Simulation summary

optB88-vdW//r²SCAN+rVV10 run on wurtzite CoO(0001) with 5.7 bridging OH per nm² (a model of cobalt's native oxide), reaction O-H* + Hf(NMe2)4 → O-Hf(NMe2)3* + HNMe2 (Hf(NMe2)4 = tetrakis(dimethylamido)hafnium) at a full inhibitor layer of butylphosphonic acid (bound by BuPO3H2 → PC4H10O3* + H*; 2.8 per nm²), 1.40 nm² cell (remark: not checked against measurements; a surface atom is drawn up, over an unknown barrier; an unconfirmed saddle; other bonds change too; the true top may be higher; this method nearly closes the oxide's gap) finished: TS energy relative to separated reactants = -1.47 eV, energy barrier with respect to the adsorbed state = -0.13 eV
optB88-vdW//r²SCAN+rVV10 run on bare Cu(111), reaction AlCl3 → AlCl2* + Cl* at a full inhibitor layer of aniline (bound by aniline → C6H6N* + ½ H2; 5.4 per nm²), 1.48 nm² cell (remark: not checked against measurements; an inhibitor lifts off the surface, over an unknown barrier; includes a rearrangement of the surface; the top may be a constrained point on the way into the layer) finished: TS energy relative to separated reactants = -0.18 eV, E_TS(inhibited) − E_TS(uninhibited), each at its best site = 0.85 eV
RPBE//r²SCAN+rVV10 run on bare Pt(111) surface, reaction Ru(EtCp)(dmpd) → C14H19Ru* + H* (by C-H scission; Ru(EtCp)(dmpd) = (2,4-dimethylpentadienyl)(ethylcyclopentadienyl)ruthenium), 1.07 nm² periodic slab model (remark: r2SCAN+rVV10 missed its lab check on barriers; a higher saddle may lie on the way; crowded by its periodic images; its electronic state is in doubt) finished: TS energy relative to separated reactants = 1.41 eV
r²SCAN+rVV10 run on clean TiN(100) surface, reaction [C6H5O3P]H* + Ru(EtCp)2 → [C6H5O3P]Ru(EtCp)* + EtCpH (Ru(EtCp)2 = bis(ethylcyclopentadienyl)ruthenium) at a full inhibitor layer of phenylphosphonic acid (bound by PhPO3H2 → PC6H6O3* + ½ H2; 4.5 per nm²), 1.78 nm² periodic slab model (remark: not checked against measurements; from a constrained structure, not a true saddle) finished: TS energy relative to separated reactants = 6.44 eV
r²SCAN+rVV10 run on amorphous HfO2 with 6.7×10¹⁴ OH/cm², reaction Hf(NEtMe)4 → HfC12H32N4(H)* (in which the surface's O-H bond parts, with what it took from the surface in brackets; Hf(NEtMe)4 = tetrakis(ethylmethylamido)hafnium), 1.19 nm² periodic slab model (remark: this method missed its lab check on barriers; one patch of a glass that a learned potential made) finished: TS energy relative to separated reactants = -1.61 eV
rev-vdW-DF2//r²SCAN+rVV10 run on amorphous SiO2 with 4.1 OH per nm², reaction O-[C10H23Si]* + MoO2Cl2 → O-MoOCl2(O[C10H23Si])* at a full inhibitor layer of (dimethylamino)dimethyl(octyl)silane (bound by SiMe2(nOct)(NMe2) + H* → SiC10H23* + C2H7N; 2.8 per nm²), less one molecule per cell,, 1.45 nm² cell (remark: not checked against measurements; one patch of a glass that a learned potential made; the reference layer relaxed to a lower form; the slab has a lower form) finished: TS energy relative to separated reactants = 1.24 eV, energy barrier with respect to the adsorbed state = 1.73 eV, ΔE, separated reactants → adsorbed products = -0.13 eV
r²SCAN+rVV10 run on bare amorphous Al2O3 surface, reaction [C6H6N]* + Ru(tmm)(CO)3 → [C6H6N]Ru(tmm)(CO)2* + CO (Ru(tmm)(CO)3 = tricarbonyl(trimethylenemethane)ruthenium) at a full inhibitor layer of aniline (bound by aniline → C6H6N* + H*; 2.7 per nm²), 1.11 nm² periodic slab model (remark: not checked against measurements; an unconfirmed saddle; one patch of a glass that a learned potential made) finished: TS energy relative to separated reactants = 1.25 eV, energy barrier with respect to the adsorbed state = 2.23 eV
rev-vdW-DF2//r²SCAN+rVV10 run on bare Mo(110) surface, reaction [C4H9S]* + Al(iBu)3 → iBu* + [C4H9S]Al(iBu)2 (Al(iBu)3 = triisobutylaluminium) at a full inhibitor layer of butanethiol (bound by BuSH → C4H9S* + ½ H2; 5.9 per nm²), less one molecule per cell,, 1.54 nm² periodic slab model (remark: not checked against measurements; a structure isn't fully relaxed; from a constrained structure, not a true saddle) finished: TS energy relative to separated reactants = 3.88 eV, energy barrier with respect to the adsorbed state = 4.52 eV
r²SCAN+rVV10 run on bare Ru(0001) surface, reaction Ru(tmm)(CO)3 → C7H5O3Ru* + H* (by C-H scission; Ru(tmm)(CO)3 = tricarbonyl(trimethylenemethane)ruthenium) at a full inhibitor layer of (dimethylamino)dimethyl(octyl)silane (bound by SiMe2(nOct)(NMe2) → SiC12H28N* + ½ H2; 1.9 per nm²), less one molecule per cell,, 1.57 nm² periodic slab model (remark: not checked against measurements; the reference layer relaxed to a lower form; the top may be a constrained point on the way into the layer) finished: TS energy relative to separated reactants = -0.46 eV, E_TS(inhibited) − E_TS(uninhibited), each at its best site = 3.17 eV
r²SCAN+rVV10 run on bare W(110) surface, reaction [C4H9S]* + Ru(tmm)(CO)3 → [C4H9S]Ru(tmm)(CO)2* + CO (Ru(tmm)(CO)3 = tricarbonyl(trimethylenemethane)ruthenium) at a full inhibitor layer of butanethiol (bound by BuSH → C4H9S* + ½ H2; 6.1 per nm²), less one molecule per cell,, 1.48 nm² periodic slab model (remark: not checked against measurements; from a constrained structure, not a true saddle; the reference layer relaxed to a lower form; the top may be a constrained point on the way into the layer) finished: TS energy relative to separated reactants = 1.64 eV
rev-vdW-DF2//r²SCAN+rVV10 run on disordered RuO2 adlayer on Ru(0001) with surface OH coverage of 3.8 per nm² (model of native RuOx on Ru), reaction Hf(NEtMe)4 → C12H31HfN4* + H* (by C-H scission; Hf(NEtMe)4 = tetrakis(ethylmethylamido)hafnium), 1.57 nm² periodic slab model (remark: r2SCAN+rVV10 missed its lab check on barriers; a structure isn't fully relaxed; its electronic state is in doubt; one patch of a glass that a learned potential made) finished: TS energy relative to separated reactants = -1.94 eV
RPBE//r²SCAN+rVV10 run on pristine W-terminated WC(0001) surface, reaction RuCp2 → C10H9Ru* + H* (by C-H scission; RuCp2 = bis(cyclopentadienyl)ruthenium), 0.88 nm² periodic slab model (remark: r2SCAN+rVV10 missed its lab check on barriers; the saddle may be that of another motion) finished: TS energy relative to separated reactants = 0.79 eV
rev-vdW-DF2//r²SCAN+rVV10 run on Si(100)-(2×1), with one H on each dimer atom, carrying the product of Mo(C6H6)2 → Mo(C6H6)* + C6H6, reaction Mo(C6H6)* + H2 → Mo(H2)* + C6H6 (with further changes of bonds, with the co-reactant's H-H bond parted), 1.18 nm² periodic slab model (remark: not checked against measurements; a lower path may exist; other bonds change too; the precursor's own reaction is doubtful; the products lie above the transition state; the reference surface isn't in its lowest form; the reference surface relaxed to a lower form; the saddle covers only an earlier part of the step) finished: TS energy relative to separated reactants = 0.22 eV
rev-vdW-DF2//r²SCAN+rVV10 run on (0001)-oriented hexagonal La2O3 with a hydroxyl-terminated surface carrying 10.0 OH sites per nm², reaction MoCl5 → MoCl4* + Cl*, 1.20 nm² periodic slab model (remark: r2SCAN+rVV10 missed its lab check on barriers; a higher saddle may lie on the way; a lower path may exist; other bonds change too; the slab has a lower form; the surface has many forms, and lower ones may exist) finished: TS energy relative to separated reactants = -3.65 eV
rev-vdW-DF2//r²SCAN+rVV10 run on hydroxylated monoclinic ZrO2(-111) with 4.5 bridging OH nm⁻², reaction MoCl5 → MoCl4* + Cl* at a full inhibitor layer of butanal (bound by butanal + H* → C4H9O*; 3.0 per nm²), less one molecule per cell,, 1.33 nm² periodic slab model (remark: not checked against measurements; an unconfirmed saddle; the true top may be higher) finished: TS energy relative to separated reactants = -2.25 eV, E_TS(inhibited) − E_TS(uninhibited), each at its best site = 0.23 eV
r²SCAN+rVV10 run on a-MoO3 surface (4.1 OH nm⁻²) representing the native oxide of molybdenum, reaction Ru(tmm)(CO)3 → Ru(tmm)(CO)2* + CO (Ru(tmm)(CO)3 = tricarbonyl(trimethylenemethane)ruthenium) at a full inhibitor layer of bis(dimethylamino)dimethylsilane (bound by SiMe2(NMe2)2 + H* → SiC4H12N* + C2H7N; 2.0 per nm²), less one molecule per cell,, 1.46 nm² periodic slab model (remark: not checked against measurements; an unconfirmed saddle; one patch of a glass that a learned potential made) finished: TS energy relative to separated reactants = 1.00 eV, energy barrier with respect to the adsorbed state = 1.86 eV, E_TS(inhibited) − E_TS(uninhibited), each at its best site = 0.21 eV